Simulation summary

crystal & space group & case & theory & result \\
\hline
InAl3P2Sb2 & Cm & -2% isotropic strain within the (001) plane & RS-DDH & calculated energy gap 1.32 eV \\
Rh2Ni2Mg3In & Fmmm & - & HSE06 & calculated energy gap 0.00 eV \\
B2 CoGa & Pm-3m & +3% isotropic strain within the (111) plane & r²SCAN-L & N(E) within ~0.2 eV of EF 0.737 states/eV per atom; Fermi velocity averaged over the Fermi surface 2.446 10⁵ m/s; strain energy Es 22.06 meV atom⁻¹; average in-plane stress (tensile positive) 10.64 GPa \\
TaNb3AsBi3 & Pmm2 & [010] axis strained uniaxially by +1.2% & HSE06 & N(E) within ~0.2 eV of EF 0.203 states/eV per atom; strain energy Es 1.038 meV atom⁻¹; uniaxial stress (tension positive) 1.374 GPa \\
Y2ScInN4 & Cmmm & pressure: 2.5 GPa & DD-RSH-CAM & calculated minimum direct band gap 1.917 eV \\
Zr3CuZn2 & P4/mmm & at the lattice parameters of Ti3CuZn2 & AM05 & N(E) within ~0.2 eV of EF 0.752 states/eV per atom \\
MgCdZn3Te5 & R3m & - & r2SCAN & CBM effective mass 0.12 mₑ \\
GaAl6BN8 & F-43m & pressure: 1.5 GPa & r2SCAN & lattice parameter along the a axis 8.591 Å; mass per unit volume 3.714 g/cm3; avg. NN distance rNN 1.804 Å; minimum first-shell distance around Ga 1.899 Å; maximum distance from Ga to its first-shell neighbors 1.899 Å; volume change -0.668 % \\